Compound	System	Method	Remark	Binding energy offset of the yttrium 3d5/2 photoemission peak from the substrate's own peak [eV]
hydroxylated bixbyite Y2O3(111), with 3.1 bridging OH per nm²	surface Y atom (bonded to 5 O, and to Cl of the adsorbate; 1.5 Å below the adsorbate-free surface's top heavy atom) beside reacted MoO2Cl2 (split into ClMoO2 (on O and Y) and Cl (on Y)), coverage 0.52 per nm²	PBEsol ΔSCF on r²SCAN+rVV10 geometries	its lab check passed, but had no case like this; other products may be lower; less sure for a transition metal in a compound	0.43